Simulation summary

Crystal	System	Method	Remark	Log10 of the uptake rate on oxidised Cu over that on SiO2 (150 °C)	Log10 of the uptake rate on oxidised Cu over that on SiO2 (250 °C)	Log10 of the uptake rate on oxidised Cu over that on SiO2 (350 °C)
Cu2O(100) with 5.6 bridging OH per nm² (a model of copper's native oxide) versus amorphous SiO2 with 4.1 OH per nm²	initial uptake of bis(cyclopentadienyl)dimethylhafnium with no inhibitor, precursor at 10 Pa	transition-state theory on optB88-vdW//r2SCAN+rVV10 (no better than guessing on published processes)	r2SCAN+rVV10 missed its lab check on sticking probabilities; first steps on ideal surfaces, not a film's selectivity; one patch of a glass that a learned potential made; the slab has a lower form; this approach missed its lab check on selectivity	-0.8	-1.8	-2.6